First-principles data

1. silver diphosphide [#14]: the Wannier-Mott model (on r2SCAN's masses and permittivity) radius of the exciton by the Wannier-Mott model 19.7 Å, binding energy of the exciton by the Wannier-Mott model 0.031 eV
2. indium oxychloride [#59]: the Wannier-Mott model (on r2SCAN's masses and permittivity) radius of the exciton by the Wannier-Mott model 5.9 Å, binding energy of the exciton by the Wannier-Mott model 0.355 eV
3. CsCu3O2 [P-3m1]: the Wannier-Mott model (on r2SCAN's masses and permittivity) radius of the exciton by the Wannier-Mott model 2.8 Å, binding energy of the exciton by the Wannier-Mott model 0.649 eV
4. In5KS8 [#12]: the Wannier-Mott model (on r2SCAN's masses and permittivity) radius of the exciton by the Wannier-Mott model 19.8 Å, binding energy of the exciton by the Wannier-Mott model 0.059 eV
5. Cu2GeS3 [Cmc21]: the Wannier-Mott model (on r2SCAN's masses and permittivity) radius of the exciton by the Wannier-Mott model 42.4 Å, binding energy of the exciton by the Wannier-Mott model 0.018 eV
6. Cd2P3I [C2/c]: the Wannier-Mott model (on r2SCAN's masses and permittivity) radius of the exciton by the Wannier-Mott model 23.8 Å, binding energy of the exciton by the Wannier-Mott model 0.033 eV
7. K4ZnAs2 [R-3m]: the Wannier-Mott model (on r2SCAN's masses and permittivity) radius of the exciton by the Wannier-Mott model 9.8 Å, binding energy of the exciton by the Wannier-Mott model 0.165 eV
8. ordered In0.5Al0.5As0.25P0.75 [#7]: the Wannier-Mott model (on r2SCAN's masses and permittivity) radius of the exciton by the Wannier-Mott model 33.7 Å, binding energy of the exciton by the Wannier-Mott model 0.025 eV
9. InCaNaSb2 [#36]: the Wannier-Mott model (on r2SCAN's masses and permittivity) radius of the exciton by the Wannier-Mott model 114.8 Å, binding energy of the exciton by the Wannier-Mott model 0.005 eV
10. CuGaTe2 [Pna21]: the Wannier-Mott model (on r2SCAN's masses and permittivity) radius of the exciton by the Wannier-Mott model 89.3 Å, binding energy of the exciton by the Wannier-Mott model 0.008 eV
11. ordered LiTe0.5S1.5 [#14]: the Wannier-Mott model (on r2SCAN's masses and permittivity) radius of the exciton by the Wannier-Mott model 17.5 Å, binding energy of the exciton by the Wannier-Mott model 0.061 eV
12. spinel CdIn2O4 [Fd-3m]: the Wannier-Mott model (on r2SCAN's masses and permittivity) radius of the exciton by the Wannier-Mott model 12.9 Å, binding energy of the exciton by the Wannier-Mott model 0.127 eV
13. NaMgSb [P4/nmm]: the Wannier-Mott model (on r2SCAN's masses and permittivity) radius of the exciton by the Wannier-Mott model 22.1 Å, binding energy of the exciton by the Wannier-Mott model 0.043 eV
14. ThSnTe4 [Cmc21]: the Wannier-Mott model (on r2SCAN's masses and permittivity) radius of the exciton by the Wannier-Mott model 24.3 Å, binding energy of the exciton by the Wannier-Mott model 0.029 eV
15. Mo3CdS4 [#1]: the Wannier-Mott model (on r2SCAN's masses and permittivity) radius of the exciton by the Wannier-Mott model 10.7 Å, binding energy of the exciton by the Wannier-Mott model 0.052 eV
16. chalcopyrite CuAlS2 [I-42d]: the Wannier-Mott model (on r2SCAN's masses and permittivity) radius of the exciton by the Wannier-Mott model 14.2 Å, binding energy of the exciton by the Wannier-Mott model 0.085 eV
17. Zn2MgLi3N3 [#44]: the Wannier-Mott model (on r2SCAN's masses and permittivity) radius of the exciton by the Wannier-Mott model 20.2 Å, binding energy of the exciton by the Wannier-Mott model 0.064 eV
18. AuRbO [#139]: the Wannier-Mott model (on r2SCAN's masses and permittivity) radius of the exciton by the Wannier-Mott model 4.8 Å, binding energy of the exciton by the Wannier-Mott model 0.412 eV
19. Hg2PCl2 [C2/m]: the Wannier-Mott model (on r2SCAN's masses and permittivity) radius of the exciton by the Wannier-Mott model 10.0 Å, binding energy of the exciton by the Wannier-Mott model 0.114 eV
20. KGe2H [#186]: the Wannier-Mott model (on r2SCAN's masses and permittivity) radius of the exciton by the Wannier-Mott model 81.0 Å, binding energy of the exciton by the Wannier-Mott model 0.010 eV
21. Ga3BaSCl3 [#221]: the Wannier-Mott model (on r2SCAN's masses and permittivity) radius of the exciton by the Wannier-Mott model 24.1 Å, binding energy of the exciton by the Wannier-Mott model 0.043 eV
22. Janus SnSeS [P3m1]: the Wannier-Mott model (on r2SCAN's masses and permittivity) radius of the exciton by the Wannier-Mott model 10.8 Å, binding energy of the exciton by the Wannier-Mott model 0.085 eV
23. CdHSeF [#184]: the Wannier-Mott model (on r2SCAN's masses and permittivity) radius of the exciton by the Wannier-Mott model 26.7 Å, binding energy of the exciton by the Wannier-Mott model 0.050 eV
24. SrMg2As2 [P-3m1]: the Wannier-Mott model (on r2SCAN's masses and permittivity) radius of the exciton by the Wannier-Mott model 38.7 Å, binding energy of the exciton by the Wannier-Mott model 0.025 eV
25. LiPSe2 [Cc]: the Wannier-Mott model (on r2SCAN's masses and permittivity) radius of the exciton by the Wannier-Mott model 14.7 Å, binding energy of the exciton by the Wannier-Mott model 0.067 eV
26. cubic CsSnCl3 [Pm-3m]: the Wannier-Mott model (on r2SCAN's masses and permittivity) radius of the exciton by the Wannier-Mott model 49.8 Å, binding energy of the exciton by the Wannier-Mott model 0.028 eV